With PBEsol, we obtain for CaRuPb2O6 (R-3) (R-3 order with 50% unlike pairs) a density of states within about 0.4 eV of the Fermi energy of 0.384 states/eV per atom, a spin polarisation near the Fermi level of 21.17 %, a maximum site-projected spin moment of 1.108 μB and a total energy with respect to the R-3 configuration with 57% unlike-atom pairs of 64.93 meV/atom.